DFT results

Q: What does optB88-vdW//rev-vdW-DF2 give for the CH2C(O)CHC(CH)O + O → CH2C(O)CHC(C)O + OH reaction with all species adsorbed on Mo(111) (remark: the same calculation in rev-vdW-DF2 missed its lab check)?
A: The activation barrier from the separately adsorbed reactants is 1.22 eV.

Task: estimate the r²SCAN+rVV10//rev-vdW-DF2 result for the reaction Ti(NH2)CpCl2* + H* → Ti(NH2)CpCl* + HCl* on N/Ti-terminated TiN(100) (remark: the same calculation in rev-vdW-DF2 missed its lab check; only an estimate, as no saddle converged; a reactant or product has no intact minimum).
Answer: activation barrier from the separately adsorbed reactants 2.71 eV